Calculations on a P dopant on a Zn site in sphalerite ZnSe (charge state +1) with r2SCAN meta-GGA yield a displacement of P from the lattice site of 0.00 Å.